Simulation summary

With r2SCAN meta-GGA, we obtain for niobium iron boride (NbFeB$_{2}$) in Pnma a bulk elastic modulus of 227 GPa.
With HSE06 hybrid DFT, we obtain for calcium ruthenium oxide (Ca$_{2}$RuO$_{5}$) in P2$_{1}$2$_{1}$2$_{1}$ a theoretical direct gap E$_{g}$^dir of 1.85 eV and a calculated density of 4.35 g/cm^3.
Calculations on Ag$_{2}$HfGeO$_{5}$ in Pna2$_{1}$ with r2SCAN meta-GGA yield a cell volume per atom of 13.9 Å^3/atom.
With r²SCAN+U+rVV10, we obtain for yttrium vanadium iodide (YVI$_{5}$) in C2/m a cell volume per atom of 37.8 Å^3/atom.
With diffusion Monte Carlo on cohesion (with LDA's fixed nodes), we obtain for NaBe$_{2}$BC$_{2}$ in Pnma an E$_{coh}$ (DMC) of 4.91 eV atom⁻¹.
With r2SCAN meta-GGA, we obtain for Sr$_{3}$AuPO$_{2}$ in P3 a cell volume per atom of 20.6 Å^3/atom.
With r²SCAN+rVV10, we obtain for MgNiGe$_{3}$As$_{4}$ in P-1 (non-spin-polarized) a heat of formation of -0.19 eV atom⁻¹.
Calculations on potassium mercury telluride (K$_{2}$HgTe$_{2}$) in I-42d with r²SCAN+rVV10 yield a bulk elastic modulus of 24 GPa.
Calculations on magnesium silicide (MgSi$_{3}$) in P2$_{1}$/c with r2SCAN meta-GGA yield a heat of formation of 0.00 eV atom⁻¹.
Calculations on YMgAuO3 in C2/m with r2SCAN meta-GGA yield a calculated density of 5.95 g/cm^3, an energy above the convex hull of competing phases of 160 meV/atom and an E$_{coh}$ per atom of 5.46 eV atom⁻¹.
Calculations on ruthenium aluminum silicide (RuAl$_{2}$Si) in P4$_{2}$/mnm with r2SCAN meta-GGA yield a magnetization M of 0.00 μB per atom.
With DFT (PBEsol), we obtain for intermetallic V$_{9}$Cr$_{3}$Ni$_{4}$ in P-42m a heat of formation of -0.11 eV atom⁻¹.
With r2SCAN meta-GGA, we obtain for La4Fe3Ru in R-3m a heat of formation of 0.06 eV atom⁻¹.
With r²SCAN+U, we obtain for beryllium aluminum molybdenum oxide (BeAlMoO$_{4}$) in Pnma a bulk elastic modulus of 218 GPa.
With r²SCAN+rVV10, we obtain for Cu$_{2}$PSe$_{4}$F in C2/m a calculated density of 4.66 g/cm^3, an energy above the convex hull of competing phases of 42 meV/atom, an E$_{coh}$ per atom of 3.46 eV atom⁻¹ and a density of states at the Fermi energy of 0.44 per eV per atom.
With HSEsol, we obtain for Li4BeSe3 in I41/a a magnetization M of 0.00 μB per atom.
Calculations on MnFeGa$_{2}$Rh$_{4}$O$_{12}$ in P-6m2 with HSE06 hybrid DFT yield a heat of formation of -1.39 eV atom⁻¹.
With r2SCAN meta-GGA, we obtain for lutetium copper oxide (Lu$_{3}$CuO$_{5}$) in Pm a heat of formation of -3.21 eV atom⁻¹.
With r²SCAN+rVV10, we obtain for magnesium oxide in P6$_{3}$/mmc a calculated density of 3.58 g/cm^3 and an E$_{coh}$ per atom of 5.24 eV atom⁻¹. Experiment gives MgO (Fm-3m) a cohesive energy of 242 kcal/mol (heat of vaporization). Experiment gives MgO (periclase, Fm-3m) a density of 3.58 g/cm³ (298 K).
Calculations on manganese nickel germanide (Mn$_{2}$NiGe$_{2}$) in P-6m2 with r2SCAN meta-GGA yield a cell volume per atom of 14.8 Å^3/atom.
With r2SCAN meta-GGA, we obtain for the (10-10) surface of Sc3N in P-3m1 a work function Φ of 3.36 eV.
With linear response in r²SCAN, we obtain for scandium titanium nitride (Sc$_{3}$Ti$_{5}$N$_{8}$) in R-3m an EPC constant λ calculated with r2SCAN of 0.54.
With r²SCAN+rVV10, we obtain for CrSeI in P3m1 a cell volume per atom of 25.8 Å^3/atom.
With r2SCAN meta-GGA, we obtain for intermetallic Ni$_{9}$Pt in P4/mmm a bulk elastic modulus of 221 GPa.